DFT results

r2SCAN meta-GGA run on Nb₂Ca₃O₈ (C2/m) finished: mean Nb–neighbor distance (4 nearest neighbors) = 1.851 Å
r2SCAN meta-GGA run on WNb₃Hf₄C₆ (P1) finished: mean Nb–neighbor distance (4 nearest neighbors) = 2.186 Å